Formula	Symmetry	Case	Method	Remark	Result	experimental value
WTa	Cmmm	+3% axial strain in the [010] direction	EAM (force field)	-	volume per atom 17.0 A^3/atom	-
carbon	Fd-3m	-1% biaxial strain parallel to (001)	DFT-PBEsol	-	average electron effective mass 0.39 m_e	unstrained C (diamond, Fd-3m): electron mass 0.386 m_e (single crystal, conductivity, time-resolved cyclotron resonance)
CoPtNi2Si4	Pm	-	optB88-vdW	doubtful: it includes the strain energy of another functional's geometry	enthalpy of formation -0.48 eV atom⁻¹	-
Bi5Sb3	R3m	-0.8% axial strain in the [11-20] direction	PET-OMAD-S (machine-learned potential)	-	strain-induced change in total energy 0.337 meV/atom; uniaxial tensile stress (negative in compression) -0.394 GPa	-
PbLi4Se2I2	P4/mmm	+1.2% axial strain in the [100] direction	DFT-PBE	doubtful	ε∞ (isotropic average) 5.679; mean long-wavelength refractive index 2.383	-
silver antimony selenide	P4/mmm	-	PET-OMat-S (machine-learned potential)	-	enthalpy of formation -0.11 eV atom⁻¹	AgSbSe2 (Fm-3m): formation enthalpy -91 kJ/mol (298 K, EMF)
CrW2Ta2Ti	C2/m	-	DFT-PBEsol	-	enthalpy of formation -0.06 eV atom⁻¹	-
AlGa2As2Sb	Cm	+0.75% shear deformation between [001] and [010]	DFT-PBE	-	average nearest-neighbor distance 2.522 Å; minimum distance from Al to its nearest neighbors 2.481 Å; longest Al–neighbour distance in the first coordination sphere 2.683 Å	-